First-principles data

Compound & Case & Method & Remark & Fermi-referenced Mo 3d5/2 XPS binding energy calibrated to a single measured peak [eV] & Molybdenum 3d5/2 core-electron binding energy shift (ΔCEBE) from the same level in the substrate [eV] \\
\hline
uncovered (110) face of molybdenum & Mo atom (in Cl2Mo; bonded to 2 Cl, and to 4 Mo of the surface) of the adsorbed product of the step MoCl3* → MoCl2* + Cl* (earlier: MoCl5 dissociates at its bond to Cl, then the fragment gives Cl to the face), coverage 0.89 per nm² & PBEsol ΔSCF on r²SCAN+rVV10 geometries & its lab check passed, but had no case like this; the product may have lower forms; less sure for a transition metal in a compound & 227.41 & -0.48 \\